1. Sr-substituted ZnO in the layered hexagonal phase, kept flat, with Sr at 25% cation-site occupancy, stress-free, one quasi-random Zn36Sr12O48 cell: r2SCAN meta-GGA (remark: not checked against measurements) energy relative to the wurtzite phase 144.4 meV per formula unit